First-principles data

We ran r²SCAN on Mn substituting for Ru at the Σ3 (112)[1-10] symmetric tilt grain boundary in CsCl-type RuAl (1.15 solute atoms per nm²) and found that its min. Mn-Ru interatomic distance, d_min is 2.53 Å, its min. Mn-Al interatomic distance, d_min is 2.60 Å, its Bader charge on the manganese solute is 0.28 e, its normal expansion relative to the clean grain boundary is 0.00 Å and its Mn impurity moment is 3.45 Bohr magnetons.
When Sc3MgRu2 (P4/mmm) is calculated with r2SCAN+SOC (remark: not checked against measurements), the resistivity–mean free path product for transport along a, constant-λ approximation is 12.9 ×10⁻¹⁶ Ω m², the product of bulk resistivity and electron mean free path for current along c, with constant mean free path is 11.6 ×10⁻¹⁶ Ω m² and the directionally averaged resistivity–mean free path product, constant-λ approximation is 12.4 ×10⁻¹⁶ Ω m².
When an O atom (neighbours Ga at 1.86 Å (which has 4 O), Ga at 1.91 Å (4 O), Zn at 1.98 Å (4 O), Ga at 2.29 Å (6 O); 3.93 Å from the defect) at interstitial H (charge -1; as H on metal; nearest metals In at 1.7 Å, Zn at 1.9 Å, Ga at 2.3 Å, Ga at 2.9 Å and In at 3.3 Å) in amorphous mixed oxide of indium, gallium and zinc in the atomic proportions 1:3:2 is calculated with r²SCAN (remark: such values missed their lab check; a learned potential made the glass; usually not the lowest form at this charge), the ¹⁷O quadrupolar coupling constant C_Q is 3.41 MHz and the asymmetry parameter η of the electric field gradient tensor is 0.30.
We ran HSE06 on r2SCAN+rVV10 geometries on an m-ZrO2 (001) slab in vacuum (P21/c, 8 cation layers) (2 H2O(ads) per side per cell, cell area 27 Å²) (remark: the same calculation in r2SCAN+rVV10 missed its lab check) and found that its surface energy (mean of both faces, relative to the crystal and free H2O at 0 K) is 0.02 J/m^2 and its average adsorption energy E_ads per H2O molecule, referenced to the clean slab (negative if favourable) is -1.223 eV.
When Al_Ga-V_Zn in IGZO (InGaZnO4) (P2/m) (Ga and Zn ordered in rows, charge -1, spin 1/2, about C1 symmetry, nucleus: O with 3 In at 2.09 to 2.10 Å, 3.07 Å from the atom with the most spin) is calculated with r2SCAN on HSE06 geometries (remark: this charge is never the stable one), the e²qQ/h for ¹⁷O is 2.78 MHz and the atomic spin population (Voronoi partitioning) is 0.075 electrons.
When the reaction [C6H6N]* + W(CO)6 → [C6H6N]W(CO)5* + CO at a full inhibitor layer of aniline (bound by aniline + OH* → C6H6N* + H2O; 4.5 per nm²), less one molecule per cell, on amorphous Al2O3 with 7.2 OH per nm² (1.11 nm² cell, gas at 10 Pa) is calculated with transition-state theory on optB88-vdW//r2SCAN+rVV10 (remark: not checked against measurements; one patch of a glass that a learned potential made; the slab has a lower form; with estimated vibrations), the common logarithm of the net per-site reaction rate in s⁻¹ at 150 °C, competition from other reactions ignored is -15.7, the common logarithm of the net per-site reaction rate in s⁻¹ at 250 °C, competition from other reactions ignored is -12.8 and the common logarithm of the net per-site reaction rate in s⁻¹ at 350 °C, competition from other reactions ignored is -10.9.
When the band of the bend of GeH bonded to Ge and two Si (2 modes per cell) at the reacting site before the step GeH3* → GeH* + H2(g) (at two bonded surface atoms (Ge-GeH3 and Ge-H)) on otherwise hydrogen-covered silicon (110) face (simulation cell of 1.3 nm²) is calculated with PBEsol (remark: not checked against measurements), the IR band intensity per simulation cell (electric field along the surface normal) is 1.1 km/mol.
We ran r²SCAN on Hf0.5Zr0.5O2 in the polar orthorhombic Pca2_1 phase ((001) epitaxial film, biaxial strain of -3%, alloy modelled by one Hf16Zr16O64 SQS, spatially uniform switching by oxygen transit through the metal planes, via Pbcm) (remark: not checked against measurements) and found that its transition-state energy for polarization switching, relative to the initial polar state is 118.2 meV per formula unit and its P_s = ΔP/2 along the c axis is 65.7 μC/cm².
We ran transition-state theory on rev-vdW-DF2//r2SCAN+rVV10 on the reaction SiMe3(NMe2) → C5H14NSi* + H* (by C-H scission; SiMe3(NMe2) = (dimethylamino)trimethylsilane) on clean Pt(111) surface (A = 1.07 nm², P = 10 Pa) (remark: this method missed its lab check on sticking probabilities; its electronic state is in doubt) and found that its activation energy for reaction out of the adsorbed state from the Arrhenius equation at 250 °C is 0.51 eV, its base-10 logarithm of the unimolecular rate constant from the adsorbed state in s⁻¹ at 250 °C is 6.8, its decadic logarithm of the reverse reaction rate constant, k in s⁻¹, at 250 °C is 4.8 and its log10 of the probability of reaction per gas-surface collision at 250 °C is -1.0.
When the gas-phase dissociative ionization e⁻ + Zn(allyl)Cl → ZnCl⁺ + allyl + 2 e⁻ is calculated with B2GP-PLYP-D3(BJ)//ωB97X-D3(BJ) (remark: not checked against measurements), the thermochemical threshold at 0 K is 11.40 eV.
We ran r2SCAN+rVV10 on the reaction Si-C + NH3 → Si-NH2 + H-C of one molecule with one Si-C bond in amorphous SiCN:H with a hydrogen content of 21 at.% (simulation cell Si46N32C26H28) (single typical site: bond length 1.88 Å, Si under attack with 2 N and 2 C neighbors, departing C with 1 H and 3 Si neighbors and angles to the bond of 109°, 114° and 116°) (remark: the glass is a bond-switching model; this glass's gap and easiest reactions may be those of defects) and found that its zero-point vibrational energy correction for the pre-reactive complex with respect to the separated molecule and glass is 0.04 eV, its ZPE of the transition state minus that of the free gas and the empty glass is -0.04 eV and its ZPE-corrected minus uncorrected reaction energy (both measured from the free gas and the empty glass) is 0.12 eV.
We ran harmonic transition-state theory on optB88-vdW//rev-vdW-DF2 on splitting of chemisorbed SiClI2 into adsorbed SiI2 and a chlorine adatom on Si-terminated Mo3Si(110) (remark: the same calculation in rev-vdW-DF2 missed its lab check on barriers) and found that its log10 k_f(200 °C) in s⁻¹ is 6.3, its log10 k_f(300 °C) in s⁻¹ is 7.4, its log10 k_f(400 °C) in s⁻¹ is 8.2 and its log10 k_b (s⁻¹ per site, unit coverages) at 300 °C is 9.0.
We ran HSE06 + Boltzmann transport with a constant mean free path on Zr2Ag (I4/mmm) (r2SCAN structure) (remark: not checked against measurements) and found that its orbital contribution to the transverse MR ratio (3-axis avg., B·λ = 100 T·nm) is 0.72 %, its orbital contribution to the transverse MR ratio (3-axis avg., B·λ = 1000 T·nm) is 29 %, its longitudinal orbital MR (three-axis average, field × mean free path = 100 T nm) is 0.58 % and its longitudinal orbital MR (three-axis average, field × mean free path = 1000 T nm) is 20 %.
We ran DLPNO-CCSD(T)/CBS//B3LYP-D4 plus ωB97M-V/SMD solvation with no outer waters on the complexation equilibrium [TiF2(H2O)4]²⁺ + F⁻ ⇌ [TiF3(H2O)3]⁺ + H2O in water (remark: the same calculation in ωB97M-V/SMD missed its lab check; the method's mean absolute error on like measurements is 9.5 log units) and found that its decadic logarithm of the complexation constant at 25 °C is 32.8.
We ran RPBE//rev-vdW-DF2 on the reaction RuF* → Ru* + F* on Ru(0001) precovered with 5.9 I per nm² (1.02 nm² cell) (remark: this method puts whole depositions too far uphill) and found that its Δ_rE for separately adsorbed species is -0.04 eV.
We ran LAK on r2SCAN+rVV10 geometries on 2H-MoS2 (P63/mmc) with Ta on 12.5% of the Mo sites (2.3×10²¹ cm⁻³) (bulk layered crystal, periodic array of neutral dopants, at the undoped r2SCAN+rVV10 lattice, no spin-orbit coupling) (remark: not checked against measurements) and found that its doping-induced shift of the lowest level of the split conduction band edge is 0.076 eV, its unfolding weight of the lowest-energy CBM sublevel is 68 %, its E(2nd-lowest split CBM level, doped) − E_CBM(undoped) is 0.168 eV and its spectral weight of the first excited sublevel of the split conduction band minimum (CBM) is 21 %.